Computed values

| Formula | Symmetry | System | Theory | Remark | Result |
|---|---|---|---|---|---|
| WSi | P4/nmm, tetragonal | (101) surface, 11.0-Å-thick slab | MS2 | - | DOS near EF (about ±0.2 eV) 0.343 states/eV per atom |
| AuAg₂S₂ | I4/mmm, tetragonal | - | MACE-MPA-0 (machine-learned potential) | - | enthalpy of formation -0.02 eV atom⁻¹ |
| LaAuGa₂ | C2/m, monoclinic | - | EV93 | - | DOS near EF (about ±0.4 eV) 0.469 states/eV per atom |
| TiPtGe₂ | Pmc2₁, orthorhombic | (010) surface, 6.4-Å-thick slab | DFT (r2SCAN) | - | ⟨dNN⟩ 2.505 Å; film thickness measured between the outermost atomic centers 4.674 Å; minimum interatomic distance 2.435 Å |
| CaTiF₆ | Fm-3m, cubic | (001) surface, 12.3-Å-thick slab | r2SCAN+D3(BJ) | - | CBM depth below vacuum 4.55 eV |
| fergusonite YNbO₄ | C2/c, monoclinic | point defect Si_Nb, 1/4 substitution | MACE-MPA-0+D3(BJ) (machine-learned potential) | - | substitutional energy 1.60 eV |
| ZrNbSe₂Te₂ | P2/m, monoclinic | point defect V_Te×, periodic cell with 24 atoms | HSE06+D3(BJ) | - | DOS near EF (about ±0.4 eV) 0.344 states/eV per atom |
| YIn₆ | P4/nbm, tetragonal | - | hybrid DFT (HSE06) | doubtful: it includes the strain energy of another functional's geometry | enthalpy of formation -0.21 eV atom⁻¹ |
| AuSnSb₂ | I-42d, tetragonal | - | DFT (PBEsol) | - | volume per atom 31.9 Å³/atom |
| Li₂ZnCdAs₂ | P-4m2, tetragonal | - | HSEsol | - | computed band gap Eg 1.06 eV |
| Sr₂CoAuN | P4/mmm, tetragonal | point defect Ag_Au, 1/6 substitution | DFT (LDA) | doubtful: it includes the strain energy of another functional's geometry | substitutional energy 0.92 eV |
| SrAu₂Al₂ | P4/nmm, tetragonal | (100) surface, 4.4-Å-thick slab | PET-MAD-S 1.6 (machine-learned potential) | - | γ_surf 0.95 J/m^2 |